Formula, System, Functional, Remark, ⁶⁹Ga isotropic hyperfine coupling constant [MHz], ⁶⁹Ga principal hyperfine coupling (smallest in magnitude) [MHz], Principal ⁶⁹Ga hyperfine coupling constant of intermediate magnitude [MHz], Principal value of A(⁶⁹Ga) with the largest magnitude [MHz]
amorphous In-Ga-O with In:Ga = 1:5, "Ga atom (neighbours O at 1.87, 1.87, 2.07 and 2.12 Å; nearest metal Ga at 2.97 Å; 3.71 Å from the defect) with the most spin in its sphere at an O vacancy holding one H (charge 0; as H on metal; the missing O was bonded to 1 In and 2 Ga; nearest metals Ga at 1.8 Å, Ga at 2.2 Å, In at 2.2 Å, Ga at 2.9 Å and Ga at 3.3 Å)", DFT-r2SCAN, not checked against measurements; a learned potential made the glass; it may ionize in a larger cell; this method's Ga and In couplings were 30 to 70% too small in two measured radicals; the isotropic part lacks core polarization; this form is never the stable one in HSE06, 2878, 2809, 2813, 3011
non-crystalline Ga2O3, "Ga atom (neighbours O at 1.83, 1.85, 1.85 and 1.88 Å; nearest metal Ga at 2.82 Å; 5.21 Å from the defect) at an O vacancy holding one H (charge 0; as H on metal; the missing O was bonded to 3 Ga; nearest metals Ga at 1.8 Å, Ga at 2.3 Å, Ga at 2.8 Å, Ga at 3.1 Å and Ga at 3.6 Å)", HSE06 on r²SCAN geometries, not checked against measurements; a learned potential made the glass; this method's Ga and In couplings were 30 to 70% too small in two measured radicals; the isotropic part lacks core polarization; this form is never the stable one in HSE06, 39.6, 35.7, 36.1, 46.9
amorphous Ga-Zn-O with Ga:Zn = 5:1, "Ga atom (neighbours O at 1.80, 1.83, 1.88 and 1.89 Å; nearest metal Ga at 3.07 Å; 4.41 Å from the defect) at an O vacancy with one H 2.3 Å away (charge 0; as H on metal; the missing O was bonded to 3 Ga; the metals nearest to the vacant site are Ga at 1.6 Å, Ga at 1.7 Å, Ga at 1.9 Å, Zn at 3.2 Å and Ga at 3.3 Å)", HSE06 on r²SCAN geometries, not checked against measurements; a learned potential made the glass; this method's Ga and In couplings were 30 to 70% too small in two measured radicals; the isotropic part lacks core polarization; this form is never the stable one in HSE06, 185, 177, 177, 201
a-InGaZnO (In:Ga:Zn = 1:3:6), "Ga atom (neighbours O at 1.87, 1.89, 1.93, 1.99 and 2.01 Å; nearest metal Zn at 2.80 Å; 3.84 Å from the defect) at an O vacancy holding one H (charge 0; as H on metal; the missing O was bonded to 2 Ga and 1 Zn; nearest metals Ga at 1.7 Å, Zn at 2.0 Å, Ga at 2.3 Å, Zn at 3.2 Å and Ga at 3.3 Å)", HSE06 on r²SCAN geometries, not checked against measurements; a learned potential made the glass; this method's Ga and In couplings were 30 to 70% too small in two measured radicals; the isotropic part lacks core polarization; this form is never the stable one in HSE06, 70.0, 66.6, 66.9, 76.6